Calculations on Si at the coincidence interface of Cu(111) with β-Si3N4(0001) (substituting on the most compressed Cu site, one solute atom per 0.50 nm², matched at 9:1 surface cells, rotated by 0°, Si3N4 strained by -0.3% and -0.3%) with r²SCAN (remark: not checked against measurements; an idealized interface, with no sites tried inside the Si3N4) yield a segregation energy from a substitutional site in bulk Cu (negative if bound) of -0.04 eV.